When Mg3Ge2CN6 (C2/m) is calculated with r²SCAN, the average distance from C to its 2 nearest neighbors is 1.235 Å and the average distance from Ge to its 2 nearest neighbors is 1.677 Å.